{"compound": "trigonal Mg-Hf-Rh-Ga compound MgHfRh2Ga2", "space_group": "P-3m1, No. 164", "method": "r²SCAN", "(ρλ)_max (worst transport axis) [×10⁻¹⁶ Ω m²]": 12.2}
{"compound": "tetragonal Fe-Pt-Zn compound Fe2Pt9Zn", "space_group": "P4/mmm, No. 123", "method": "r²SCAN", "(ρλ)_max (worst transport axis) [×10⁻¹⁶ Ω m²]": 14.2}